With DFT-LDA, we obtain for ordered InAl0.5Ga0.5O3 (R3) (remark: doubtful) a hole mass (harmonic mean over directions) of 1.769 m_e.

Calculations on a nanosheet of ScBi2SbTe6 (Cm) (1 layer) with PBE+D3(BJ) yield a hole mass (harmonic mean over directions) of 0.852 m_e.

Calculations on Ga5P3NAs (Cm) with DFT (PBE) (remark: doubtful: the gap is so narrow that the bands may be inverted) yield a hole mass (harmonic mean over directions) of 0.105 m_e.

With DFT-LDA, we obtain for Cs2CdCl3F (I4mm) a hole mass (harmonic mean over directions) of 0.935 m_e.

With r2SCAN meta-GGA, we obtain for SnGe2Si9 (P31m) a hole mass (harmonic mean over directions) of 0.205 m_e, a shear modulus (Hill average) of 61.05 GPa, a Young's modulus (Hill average) of 148.2 GPa, a highest zone-centre vibration of the computed cell of 483.4 cm⁻¹, an energy of mixing from SnSi3 and GeSi3 in the P3m1 structure of -2.913 meV/atom and a Poisson's ratio (Hill average) of 0.213.

With DFT (PBEsol), we obtain for Ba2Sn2HfZr3O12 (Cm) (remark: doubtful) a hole mass (harmonic mean over directions) of 2.274 m_e.

Calculations on MgZnSiO4 (Imma) with DFT (PBE) yield a hole mass (harmonic mean over directions) of 1.168 m_e, a shear modulus (Hill average) of 91.82 GPa, a Young's modulus (Hill average) of 235.2 GPa, a Poisson's ratio (Hill average) of 0.281, a longitudinal speed of sound in a polycrystal of 8.293 km/s and a transverse speed of sound in a polycrystal of 4.580 km/s.

With DFT-LDA, we obtain for ordered WS1.5Te0.5 (Pmn21) a hole mass (harmonic mean over directions) of 0.808 m_e.

Calculations on ordered LaSc4Al0.5In0.5N6 (C2/m) with DFT (PBEsol) yield a hole mass (harmonic mean over directions) of 0.490 m_e.

With DFT (PBEsol), we obtain for ordered Hg0.25Mg0.625Zn0.125S0.5Te0.5 (P1) a hole mass (harmonic mean over directions) of 0.273 m_e and an energy of mixing from HgZn3S2Te2 and HgMg3S2Te2 in the Cm structure of 15.50 meV/atom.

With PBE+D3(BJ), we obtain for SnGeSi6O16 (C2) (remark: doubtful) a hole mass (harmonic mean over directions) of 2.957 m_e.

With DFT-LDA, we obtain for ordered In0.5Al0.5ScO3 (R3) (remark: doubtful) a hole mass (harmonic mean over directions) of 1.754 m_e.

Calculations on InGaAl4N6 (Cm) with DFT (PBEsol) (remark: doubtful) yield a hole mass (harmonic mean over directions) of 0.765 m_e.

Calculations on ordered Cs0.25K0.75AgO (Imm2) with DFT (PBEsol) (remark: doubtful) yield a hole mass (harmonic mean over directions) of 2.477 m_e.

Calculations on WTeMo2O12 (Imm2) with DFT-LDA (remark: doubtful) yield a hole mass (harmonic mean over directions) of 1.596 m_e.

With DFT (PBEsol), we obtain for B6N3AsP2 (P31m) a hole mass (harmonic mean over directions) of 0.395 m_e.

With DFT-LDA, we obtain for a nanosheet of ordered W0.5Mo0.5SSe (Cm) (3 layers) a hole mass (harmonic mean over directions) of 0.918 m_e.

With DFT-LDA, we obtain for BN (P-6m2) (remark: doubtful) a hole mass (harmonic mean over directions) of 0.900 m_e.

With WC, we obtain for ScInGa2O6 (R3) (remark: doubtful) a hole mass (harmonic mean over directions) of 1.957 m_e.

Calculations on CsAu3S2 (P-3m1) with DFT-LDA yield a hole mass (harmonic mean over directions) of 0.667 m_e.

With DFT (PBEsol), we obtain for CdIn2Se3S (P1) a hole mass (harmonic mean over directions) of 0.256 m_e and an energy of mixing from CdIn2Se4 and CdIn2S4 in the I-4 structure of 1.612 meV/atom.

Calculations on ordered InTe0.25Se0.25S0.5 (Cm) with PBE+D3(BJ) yield a hole mass (harmonic mean over directions) of 0.193 m_e.

With PBE+D3(BJ), we obtain for ordered In0.5Al0.5GaO3 (Cm) a hole mass (harmonic mean over directions) of 3.056 m_e.

Calculations on ordered PbS0.8Se0.2 (R-3m) with DFT (PBE) (remark: doubtful) yield a hole mass (harmonic mean over directions) of 0.110 m_e.

Calculations on a nanosheet of tetradymite (Bi2Te2S) (1 layer) with r2SCAN meta-GGA yield a hole mass (harmonic mean over directions) of 0.348 m_e.

Calculations on a nanosheet of ordered ZrSe1.5S1.5 (Pm) (2 layers) with PBE+D3(BJ) (remark: doubtful: the gap is so narrow that the bands may be inverted) yield a hole mass (harmonic mean over directions) of 0.241 m_e.

With DFT (PBE), we obtain for InGa2P2As (Imm2) a hole mass (harmonic mean over directions) of 0.106 m_e, a shear modulus (Hill average) of 39.80 GPa and a Young's modulus (Hill average) of 99.11 GPa.

Calculations on Mg3Al2Si3N8 (Pm) with r2SCAN meta-GGA (remark: doubtful) yield a hole mass (harmonic mean over directions) of 1.422 m_e.

With DFT (PBEsol), we obtain for Li4TaBiNb2O12 (C2) (remark: doubtful) a hole mass (harmonic mean over directions) of 2.167 m_e.

Calculations on CsRbBa2I6 (Pmn21) with DFT (PBEsol) yield a hole mass (harmonic mean over directions) of 0.977 m_e and an energy of mixing from CsBaI3 and RbBaI3 in the Pnma structure of 0.457 meV/atom.

With rSCAN, we obtain for GeSb2Se2Te2 (R3m) a hole mass (harmonic mean over directions) of 0.244 m_e.

Calculations on MgLa2O4 (I4/mmm) with DFT (PBEsol) (remark: doubtful) yield a hole mass (harmonic mean over directions) of 1.731 m_e.